* yellow TlI (010)/cubic InP (110) junction: r2SCAN+rVV10 work of separation per unit area 0.514 J m-2, shortest film–substrate distance 2.84 Å, dipole potential step across the interface -0.681 eV
* cubic Ca3BiN (110)/cubic Bi4Si3O12 (110) junction: r2SCAN+rVV10 work of separation per unit area 1.52 J m-2, shortest film–substrate distance 2.19 Å, dipole potential step across the interface -1.44 eV
* trigonal Te (10-10)/hexagonal WSe2 (0001) junction: r2SCAN+rVV10 work of separation per unit area 0.288 J m-2, shortest film–substrate distance 3.50 Å, dipole potential step across the interface -0.0159 eV
* CaNi2P2 (I4/mmm): r2SCAN meta-GGA V/N 14 Å^3/atom
* face-centered cubic Al (111)/orthorhombic Al2TiO5 (011) Schottky contact: r2SCAN+rVV10 with HSE06 band edges (remark: this method failed a lab check: a barrier's change between two metals on one substrate) n-type Schottky barrier height 0.579 eV, p-type Schottky barrier height 4.14 eV
* phosphorene on SnS2: r2SCAN+rVV10 with HSE06 band edges (remark: unreliable, as it has next to no gap) conduction band offset Ec(top layer) − Ec(bottom layer) 0.934 eV
* Fm-3m Al(110) on Pm-3m SrTl(110), fit 3: r2SCAN+rVV10 work of separation per unit area 1.41 J m-2, shortest film–substrate distance 2.81 Å, work function of the film minus that of the substrate 1.08 eV
* In0.0625Al0.0625Ga0.875Sb/GaAs0.0625Sb0.9375 on InAs(001): HSE06 + SOC conduction band offset Ec(second layer) − Ec(first layer) -0.0906 eV, valence band offset Ev(first layer) − Ev(second layer) 0.0369 eV, computed bandgap of the first layer 0.601 eV, computed bandgap of the second layer 0.548 eV
* amorphous SiO2–HfO2 dielectric stack incorporating a layer of Mo–Lu–O with cation fractions of 75% Mo and 25% Lu: r2SCAN meta-GGA (remark: a learned potential made the glass) threshold voltage shift -0.259 V, thickness increase 4.03 Å, energy difference ΔE per cation relative to the parent oxide crystal -0.140 eV
* In2Se3-down on SnSe2: r2SCAN+rVV10 (remark: unreliable, as it has next to no gap) interlayer binding energy 12.0 meV Å⁻², interlayer distance d 3.48 Å, interlayer dipole step -0.0628 eV
* Im-3m Na(110) on R-3m KErTe2(0001), fit 2: r2SCAN+rVV10 (remark: this method failed a lab check: work of separation) work of separation per unit area 0.275 J m-2
* C2/c LuNbO4(010) on Fm-3m BaS(100), fit 2: r2SCAN+rVV10 work of separation per unit area 0.507 J m-2, shortest film–substrate distance 2.57 Å, dipole potential step across the interface 0.844 eV
* orthorhombic dichromium boride: r2SCAN meta-GGA formation enthalpy -0.2 eV per atom
* body-centered cubic Nb (100)/rhombohedral CaPdF6 (11-20) junction, fit 2: r2SCAN+rVV10 (remark: this method failed a lab check: work of separation) work of separation per unit area 6.42 J m-2
* Cu3Au-type NbIr3 (100)/cubic TiN (100) junction, fit 2: r2SCAN+rVV10 work of separation per unit area 2.91 J m-2, shortest film–substrate distance 2.17 Å, work function of the film minus that of the substrate 2.16 eV
* I4/mmm TiAl3(001) on R-3m CuGaO2(01-12): r2SCAN+rVV10 shortest film–substrate distance 1.81 Å, dipole potential step across the interface -0.251 eV
* hexagonal C (0001)/monoclinic Ba2TiO4 (001) Schottky contact: r2SCAN+rVV10 with HSE06 band edges (remark: this method failed a lab check: a barrier's change between two metals on one substrate) n-type Schottky barrier height 4.71 eV, p-type Schottky barrier height 1.06 eV
* cubic ZrN (100)/cubic LaTe (100) junction: r2SCAN+rVV10 work of separation per unit area 1.23 J m-2, shortest film–substrate distance 2.77 Å, work function of the film minus that of the substrate -0.702 eV
* HfSe2/W0.75Mo0.25S2 heterobilayer: HSE06 with r2SCAN's spin-orbit shift computed bandgap of the bottom layer 2.05 eV, computed bandgap of the top layer 1.13 eV
* SiSe (silicon monoselenide) (Pnma, #62): r2SCAN+rVV10 density 4.06 g/cm^3, energy relative to competing phases 404 meV/atom, cohesive energy Ec 3.73 eV per atom
* Pu2C3-type Y2C3 (110)/orthorhombic BaPdS2 (110) Schottky contact: r2SCAN+rVV10 with HSE06 band edges (remark: this method failed a lab check: a barrier's change between two metals on one substrate) n-type Schottky barrier height 0.0766 eV, p-type Schottky barrier height 1.13 eV
* cubic LaN (100) covered by orthorhombic MoO3 (100): r2SCAN+rVV10 with HSE06 band edges valence band offset Ev(film) − Ev(substrate) -2.03 eV, conduction band offset Ec(film) − Ec(substrate) 0.535 eV
* hexagonal MoSe2 (0001) covered by rhombohedral KDyS2 (10-14): r2SCAN+rVV10 with HSE06 band edges (remark: 4f levels left out) valence band offset Ev(film) − Ev(substrate) -0.206 eV, conduction band offset Ec(film) − Ec(substrate) 1.55 eV
* cation-ordered rock-salt Li3NbO4 (110) covered by cubic CdS (110): r2SCAN+rVV10 with HSE06 band edges valence band offset Ev(film) − Ev(substrate) 1.41 eV, conduction band offset Ec(film) − Ec(substrate) -1.96 eV
* YSb on Ga2AsSb(110): r2SCAN with HSE06 band edges (remark: this method failed a lab check: a barrier's change between two contacts on one III–V crystal; this method failed a lab check: a barrier's change between two nitrides or other such compounds on Si or Ge) n-type Schottky barrier height 0.118 eV, p-type Schottky barrier height 0.294 eV
* Ag(111) on In2O3(11−20) (corundum structure): r2SCAN+rVV10 with HSE06 band edges n-type Schottky barrier height -0.403 eV [observed: Ag on In2O3: Schottky barrier for electrons 0.22 eV (single crystal, melt-grown, cleaved in ultrahigh vacuum)]
* SrLaN4 (C2): r2SCAN+rVV10 interfacial adhesion work W_adh with Cu(111) at the r²SCAN+rVV10 level 1.34 J m-2
* I4/mcm Ta5Si3(211) on R-3m MgB9N(10-11): r2SCAN+rVV10 shortest film–substrate distance 2.01 Å, dipole potential step across the interface 0.199 eV
* cubic InP (110)/cubic SrZrO3 (110) junction: r2SCAN+rVV10 work of separation per unit area 1.33 J m-2, shortest film–substrate distance 2.13 Å, dipole potential step across the interface 1.35 eV
* GaHf2C (P6_3/mmc, #194): r2SCAN meta-GGA density 11.24 g/cm^3, energy relative to competing phases 20 meV/atom, cohesive energy Ec 6.64 eV per atom, density of states at the Fermi level 0.25 per eV per atom
* antiferroelectric PbZrO3 (001) covered by orthorhombic BaMgF4 (010): r2SCAN+rVV10 with HSE06 band edges valence band offset Ev(film) − Ev(substrate) -4.72 eV, conduction band offset Ec(film) − Ec(substrate) 1.21 eV
* Y3SbO7 (Cmcm, #63): HSE06 hybrid DFT computed smallest direct gap 5.13 eV, bandgap calculated with spin–orbit coupling (SOC) 4.86 eV